{"compound": "ScCuSn", "space_group": "F-43m", "method": "the relaxation of a second structure type (r2SCAN)", "calculated Kohn–Sham gap of the ZrBeSi-type phase [eV]": 0.00}
{"compound": "half-Heusler ZrNiGe", "space_group": "F4̄3m", "method": "the relaxation of a second structure type (r2SCAN)", "calculated Kohn–Sham gap of the ZrBeSi-type phase [eV]": 0.00}